Simulation summary

r²SCAN+D3(BJ) run on NbSn4S8Se2 [P-3m1], tin-site antimony (next to 3 S and 3 Se), 1 out of 16 finished: energy of substitution = 1.07 eV
r²SCAN+SOC run on InAu2Bi [Pmmn], Cd substituting for In, 1 in 8 (remark: doubtful: it includes the strain energy of another functional's geometry) finished: energy of substitution = 0.24 eV